Calculated properties

Task: estimate the r²SCAN result for the (011) twin boundary in monoclinic HfO$_2$ with Y substituted on a Hf site (substituting on the most compressed Hf site, charge -1, one solute atom per 1.13 nm²) (remark: not checked against measurements; no finite-size charge correction; the two grains differ in potential).
Answer: ΔE$_{seg}$ from a substitutional site in bulk HfO$_2$ (negative = attractive) -0.44 eV